Computed values

We ran HISS on N on Si's site with added H near the interface of nitrided SiO2 on Si(001) (7.6 Å into the Si from interface 1) (remark: one site in one model; not checked against measurements) and found that its binding energy (positive if bound) relative to a free H atom (charge +1 before and after) is 2.35 eV.
We ran HSE06 on N on O's site with added H near the interface of amorphous HfO2 on amorphous In2O3 (2.3 Å into the amorphous In2O3 from interface 1) (remark: one site in one model; includes a wider rearrangement of the stack; the passivant doesn't stay bonded at the defect; not checked against measurements) and found that its binding energy (positive if bound) relative to a free H atom (charge +4 before and after) is 2.70 eV and its binding energy (positive if bound) relative to a free H atom (charge +3 before and after) is 3.74 eV.
We ran r2SCAN on substitutional nitrogen (N_O) with additional hydrogen near the a-SiO2/a-InGaZnO4 heterointerface (1.1 Å into the amorphous InGaZnO4 from interface 2) (remark: one site in one model; includes a wider rearrangement of the stack; not checked against measurements) and found that its binding energy (positive if bound) relative to a free H atom (charge +1 before and after) is 4.34 eV.
When an O vacancy with added H near the interface of SiO2 on the polar faces of GaN (1.2 Å into the amorphous SiO2 from interface 1, the Ga face, (0001), of GaN against SiO2) is calculated with HSE06 (remark: one site in one model; the passivant doesn't stay bonded at the defect; includes a wider rearrangement of the stack; not checked against measurements), the binding energy (positive if bound) relative to a free H atom (Fermi level at the VBM of GaN) is 4.12 eV and the binding energy (positive if bound) relative to a free H atom (Fermi level at mid-gap of GaN) is 2.52 eV.
We ran HISS on an N vacancy with added H near the Al2O3/GaN(0001) interface (0.9 Å into the GaN from interface 2, the N face, (000-1), of GaN against Al2O3) (remark: one site in one model; a lower state of another sort isn't counted; the passivant doesn't stay bonded at the defect; an unsure charge correction; not checked against measurements) and found that its binding energy (positive if bound) relative to a free H atom (charge +3 before and after) is 3.33 eV and its binding energy (positive if bound) relative to a free H atom (Fermi level at the VBM of GaN) is 4.53 eV.
We ran HSE06 on a Ga vacancy with added H near the interface of amorphous SiO2 on β-Ga2O3(-201) (2.5 Å into the β-Ga2O3 from interface 1) (remark: one site in one model; includes a wider rearrangement of the stack; not checked against measurements) and found that its binding energy (positive if bound) relative to a free H atom (charge +1 before and after) is 2.98 eV, its binding energy (positive if bound) relative to a free H atom (charge 0 before and after) is 4.55 eV, its binding energy (positive if bound) relative to a free H atom (Fermi level at the VBM of β-Ga2O3) is 4.39 eV and its binding energy (positive if bound) relative to a free H atom (Fermi level at mid-gap of β-Ga2O3) is 3.65 eV.
When B on C's site with added H near the interface of SiO2 on 4H-SiC(11-20) (2.2 Å into the 4H-SiC from interface 1) is calculated with r2SCAN (remark: one site in one model; not checked against measurements), the binding energy (positive if bound) relative to a free H atom (charge -1 before and after) is 1.16 eV, the binding energy (positive if bound) relative to a free H atom (Fermi level at mid-gap of 4H-SiC) is 2.57 eV and the binding energy (positive if bound) relative to a free H atom (Fermi level at the CBM of 4H-SiC) is 1.27 eV.